HSE06+rVV10 on r2SCAN+rVV10 geometries run on single Au adatom on a free-standing pristine 1T-HfS2 monolayer (remark: the same calculation in r2SCAN+rVV10 missed its lab check; may not be converged) finished: binding strength at the deepest site, measured from the isolated atom (positive if bound) = 1.01 eV, transition-state energy relative to the isolated atom, for passage through the sheet = 1.52 eV
B3LYP-D4/C-PCM run on fourth transition state in the aqueous oxidation of the Ge-Ge bond of GeF3-GeH3 (a cluster model of germanium) by H2O2, 3 further explicit waters, etchant at 1 mol/L, multistep oxidation; at this point: Ge-O forms, O-O breaks and H transfer finished: Ge-Ge bond distance (bond to the leaving group) = 4.856 Å, absolute value of the imaginary frequency = 497 cm^-1, germanium–oxygen separation along the forming bond = 2.318 Å, ∠(forming bond, bond to LG) = 21 degrees
rev-vdW-DF2 on r2SCAN+rVV10 geometries run on isolated bromine atom on freestanding graphene with a one-ring, six-atom nanopore whose 6 rim carbons are replaced by nitrogen, at the transition state for passing through (remark: the spin state depends on the k-mesh) finished: net spin moment = 2 Bohr magnetons
r²SCAN run on MgO (Fm-3m), Ga on Mg's site, charge +1, atom: Mg with 6 O at 2.08 to 2.20 Å, 4.2 Å from the defect finished: Mg Bader charge q (ground state) = 1.68 e, Δq_Bader(Mg) relative to the pristine bulk = 0.01 e